First-principles data

According to HSE06 hybrid DFT, Y₂Hf₂O₅S₂ in I4/mmm has a theoretical least direct gap of 3.54 eV, a theoretical band gap with spin-orbit coupling of 3.49 eV and a theoretical least direct gap with spin-orbit coupling of 3.49 eV.

At the HSE06 hybrid DFT level, WO(Se₂O₅)(SeO₃) in Cc shows a theoretical least direct gap of 3.68 eV, a theoretical band gap with spin-orbit coupling of 3.55 eV and a theoretical least direct gap with spin-orbit coupling of 3.65 eV.